compound	space group	system	functional	remark	result	measured
(100) Ba2SnSb3 surface	Pnma	-	r²SCAN+rVV10	-	surface energy 0.44 J/m2	-
Ta2Be3	Cmcm	(111) surface	r2SCAN	-	surface energy 3.18 J/m2	-
Ca2SnS4	Pnma	-	r2SCAN	-	formation energy -1.62 eV/atom	-
NbGe	P2_13	O_i	r2SCAN	with a doubt in its output	binding energy of one added O atom 2.08 eV	-
pyrochlore thulium titanate	-	-	r2SCAN	-	density 7.26 g/cm³; energy above competing phases 16 meV/atom	density = 7010 kg/m³
Ca3Ni6Ge2	Im-3m	-	r2SCAN	-	shear modulus 54 GPa; Young's modulus 136 GPa	-
Y16Hf4N21	P1	nonmagnetic calculation	r2SCAN	-	formation energy -1.86 eV/atom	-
NaZr2AsTe2	R-3m	-	LDA	-	shear modulus 33 GPa; Young's modulus 85 GPa	-
Mo3B2	P4/mbm	single arsenic impurity atom	r2SCAN	-	heat of solution of As 1.70 eV; heat of solution of As at saturation 2.41 eV; change of volume by one atom of As 10.4 Å³	-
Ti16GaSi31	C2	-	r2SCAN	-	magnetic moment 0.00 μB/atom	-
(101) Ca3AuSn3 surface	Imm2	-	r2SCAN	-	surface energy 0.76 J/m2	-
cubic Laves phase LuFe2	-	-	r2SCAN	-	mean energy of a set of vacancies 1.80 eV	-
Gd3Ni6Ga2	Im-3m	-	r2SCAN	-	shear modulus 55 GPa; Young's modulus 141 GPa	-
PuCo2B2	I4/mmm	-	PBEsol	-	density 11.22 g/cm³; energy above competing phases 54 meV/atom; states at Fermi level 1.47 per eV per atom	-
(110) Ag3InI6 surface	P2_1	-	r²SCAN+rVV10	-	surface energy 0.20 J/m2	-
BiInTe	Pnma	-	HSE06	-	calculated least direct gap 0.94 eV; calculated band gap with spin-orbit coupling 0.35 eV	-
YScSe2	R3m	-	r²SCANh	-	volume 22.2 Å³/atom	-
terbium(III) telluride (Tb2Te3)	Fddd	(001) face	the study of adsorption in HSE06 (starting from r²SCAN+rVV10's structures)	-	adsorption energy of S by HSE06 -0.13 eV	-
TiAg3	Pmmn	-	r2SCAN	-	largest atomic moment 0.98 μB; magnetisation 0.00 T; size of the spin polarisation at Fermi level 0.00 %; lead of parallel spins over the best other order -49 meV per magnetic atom	-
MgHg2Te3	P3m1	-	r²SCAN+rVV10	-	volume 34.3 Å³/atom	-
InSiTe3	P-31m	-	HSE06	-	calculated band gap 0.81 eV	-
BaPtGa3	Cmcm	-	r²SCAN+rVV10	-	density 8.44 g/cm³; energy above competing phases -12 meV/atom; cohesive energy 4.21 eV/atom; states at Fermi level 0.33 per eV per atom	-
Lu2Zn17	R-3m	(0001) surface	PET-MAD	-	adsorption energy of whole N2 by a learned potential, which relaxed the structures -0.55 eV	-
chalcopyrite magnesium silicon arsenide	-	gap: HSE06, wavelength: 589, thickness: 500	an independent-particle absorption spectrum (r²SCAN, shifted to HSE06's gap)	-	calculated height of the onset of absorption above the band gap 0.77 eV; refractive index at 589 nm 3.31; birefringence at 589 nm 0.086	-
sodium tetracyanoborate (NaBC4N4)	Fd-3m	(331) face	r2SCAN	-	surface energy 0.18 J/m2	-
ErO(NO3)	Aem2	-	r²SCAN+rVV10	-	formation energy -1.90 eV/atom	-
Ce2MgSi2	P4/mbm	-	r2SCAN	-	formation energy -0.67 eV/atom	-
Ga8SnGeSb4Te2	P-42m	-	r2SCAN	-	electronic permittivity by r2SCAN 15.17	-
CaY3Ti4O12	Pm	-	r2SCAN	the magnetic order is undecided	magnetic moment 0.15 μB/atom	-
(0001) TiTaAlC surface	P-3m1	-	r2SCAN	-	surface energy 2.39 J/m2	-
copper germanide (Cu3Ge)	P6_3/mmc	-	PBEsol	-	shear modulus 50 GPa; Young's modulus 135 GPa	-
(11-20) TiRh3Zn2 surface	P-3m1	-	r²SCAN+rVV10	-	surface energy 2.37 J/m2	-